crystal	symmetry	case	theory	remark	result
NbAs	I41md	free-standing 0.59 nm thick (001) film, 4 atomic planes, different top and bottom terminations (top: Nb), 300 K, current flow in the better-conducting in-plane ⟨100⟩ direction	RPBE on rescaled r2SCAN geometries	not checked against measurements	G_ball/W (ΔE_F = -0.2 eV) 5.01 G₀/nm; G_ball/W (ΔE_F = -0.1 eV) 3.93 G₀/nm; G_ball/W (ΔE_F = +0.1 eV) 3.53 G₀/nm; G_ball/W (ΔE_F = +0.2 eV) 3.84 G₀/nm
wurtzite CdSe	P63mc	point defect Fe(Cd)	r2SCAN+rVV10 with HSE06 band edges	this method missed its lab check	max. stable charge state q 1 e; lower limit of the stable charge states 0.00 e
Al2SiO5 glass	-	reaction Si-O + HF → Si-F + H-O of one molecule with one Si-O bond, attack at the Si of one SiO4 unit, 1.63 Å bond taken as typical, leaving O shared by 2 Si with a bridging angle of 170°	r2SCAN+rVV10	a learned potential made the glass; other bonds change too	ΔZPE of the pre-reaction complex (vs. free molecule + bare glass) 0.06 eV; zero-point vibrational energy correction to the reaction energy (isolated molecule and bare glass as reactants) 0.14 eV
TaP	I41md	free-standing 0.65 nm diameter [110] nanowire, wire stoichiometry Ta5P5, 10 atoms in the 1D unit cell, temperature 300 K, axial current flow	RPBE on rescaled r2SCAN geometries	not checked against measurements; partly reconstructed from the ideal cut	ballistic conductance 3.52 G₀; ballistic conductance per unit cross-sectional area 0.803 ×10¹⁵ S/m²; ballistic G/A as a fraction of the bulk value 15.0; bulk-normalized conductivity (CRTA, same τ as bulk) 15.0
wurtzite AlN with 8.33% Mg and 8.33% Hf on the cation sublattice	-	zero pressure, one Al40Mg4Hf4N48 SQS	DFT (LDA)	not checked against measurements	a lattice parameter 3.155 angstrom; c lattice parameter 4.962 angstrom
amorphous Si3N4 surface with 4.3 NH2 nm⁻² and 4.3 NH nm⁻²	-	reaction N-H* + SiH3(nBu) → N-SiH2(nBu)* + H2 (SiH3(nBu) = butylsilane), cell footprint 1.16 nm²	r2SCAN+rVV10	one patch of a glass that a learned potential made; the slab has a lower form	Bader atomic charge of the N atom taking part in the reaction, at the transition state -1.80 e; Bader atomic charge of the Si atom taking part in the reaction, at the transition state 2.88 e
otherwise clean GaN(11-20) surface	-	reaction CH3* → CH2* + H* (decomposition of an adsorbed fragment; the group's H moves to a surface N atom that is three or more bonds from its site, and its C atom bonds to a surface Ga atom that is two bonds from its site) at two bonded surface atoms (Ga-CH3 and N-H), cell cross-section 1.14 nm² parallel to the surface	transition-state theory on RPBE//r2SCAN+rVV10	r2SCAN+rVV10 missed its lab check on barriers; a structure isn't fully relaxed	log10 of the rate constant in s⁻¹ at 700 °C 1.9; log10 of the rate constant in s⁻¹ at 900 °C 3.8; log10 of the rate constant in s⁻¹ at 1100 °C 5.1
gaseous Co(OSi(NH2)3)(CO)2	-	-	ωB97X-D3(BJ)	a ground state's spin is unsure	dipole moment μ 2.31 D
gas-phase dissociative electron attachment e⁻ + ZnCl(OMe) → Zn(OMe)⁻ + Cl	-	-	r2SCAN-D4//ωB97X-D3(BJ)	not checked against measurements	thermodynamic energy threshold E_thr at 0 K 2.82 eV
clean Mo(110) surface	-	MoCl5 adsorbed on a full inhibitor layer of diethyl disulfide (bound by Et2S2 → 2 C2H5S*; 2.6 per nm²), cell footprint 1.54 nm²	r2SCAN+rVV10	not checked against measurements; the adsorbed precursor is ionized, so this holds only at about one per cell	molecular adsorption energy (negative if bound) -2.47 eV
stack of α-In2Se3 (fourfold side down), α-In2Se3 (fourfold side up) and α-In2Se3 (fourfold side down) (bottom to top) in AbBcA CaBbC AbBcA stacking	-	site letters run upward through the stack, cations lowercase and anions uppercase	DFT (LDA)	not checked against measurements	a (fixed at the monolayer value) 3.982 angstrom; electrostatic potential jump from the vacuum below to the vacuum above -1265.8 mV; out-of-plane 2D polarization (positive upward) -11.208 pC/m
InGaZnO4	P2/m	point defect N(O), Ga and Zn ordered in rows, charge 0, spin 1/2, on the O site with 2 Ga and 2 Zn at a mean 2.03 Å, about Cs symmetry, nucleus: In with 6 O at 2.14 to 2.22 Å, 3.22 Å from the atom with the most spin	r2SCAN on HSE06 geometries	-	indium-115 quadrupole coupling constant eQV_zz/h 145 MHz; ∫(ρ↑ − ρ↓) dV over the atom's Voronoi cell -0.002 electrons
the reaction CH3C(CH2)CH3* → CH3CCH3* + CH2* on Si-terminated tetragonal WSi2(112)	-	-	harmonic transition-state theory on optB88-vdW//rev-vdW-DF2	the same calculation in rev-vdW-DF2 missed its lab check on barriers; the surface itself rearranges	base-10 logarithm of the per-site reverse rate constant in s⁻¹ at 300 °C and unit coverages 2.8
Si-terminated C40 NbSi2(10-11) with a flat, clean surface	-	cut with its top layer 0.67 Å above the next (Si) layer, primitive surface cell	PBEsol + Boltzmann transport	the same calculation in r2SCAN missed its lab check on pure metals	non-specularity 1 − p of electron scattering (0 if specular) 0.507; (ρ_film − ρ_0)·t/2 for a thick film with two identical surfaces, averaged over current directions 20.26 μΩ cm nm; resistivity size-effect coefficient per surface, Δρ × t, thick-film limit, transport along [1-210] 16.02 μΩ cm nm; resistivity size-effect coefficient per surface, Δρ × t, thick-film limit, transport along [10-1-2] 24.52 μΩ cm nm; diffuse scattering fraction 1 - p before relaxation (0 for specular scattering) 0.471; resistivity increase due to surface scattering times film thickness, per surface, for thick films with specularity set to zero 39.99 μΩ cm nm
gas-phase reaction Zr(nPr)Cl3 → ZrCl3 + nPr	-	-	PBE0-D3(BJ)	-	reactant Zr-C distance to the leaving group 2.159 angstrom; total Wiberg-Mayer bond order to the leaving ligand 0.90; relaxed stretching force constant of the bond being broken 218 N/m; q_Bader(leaving ligand) in the reactant -0.40 e; unrelaxed electronic dissociation energy 329 kJ/mol
O loss from CH3NC(CH3)(O)NCH3* to give Me-amd* + O* on the Rh(111) facet	-	Me-amd: N,N'-dimethylacetamidinate	RPBE//rev-vdW-DF2	not checked against measurements	ΔE_rxn (species adsorbed separately) -1.31 eV